{"compound": "YGaN2", "space_group": "R-3m", "method": "PET-MAD-S 1.6 (machine-learned potential)", "Hill shear modulus [GPa]": 59.10, "E_VRH [GPa]": 160.2, "c11 [GPa]": 326.8, "c12 [GPa]": 139.0, "c13 [GPa]": 94.20, "c33 [GPa]": 351.1}
{"compound": "B2NP", "space_group": "C2/m", "method": "PBE+D3(BJ)", "enthalpy of formation [eV per atom]": -0.25}
{"compound": "lithium niobate (LiNbO3)", "space_group": "C2/m", "method": "HSE06@PBE", "calculated bandgap [eV]": 5.63, "measured": "LiNbO3 (R3c): optical gap = 3.7 eV (298 K)"}
{"compound": "In2GeSiO7", "space_group": "Cm", "system": "shear strain of +2.25% between the [001] and [010] directions", "method": "DFT (PBEsol)", "elastic strain energy [meV/atom]": 1.391, "stress in shear [GPa]": 1.613}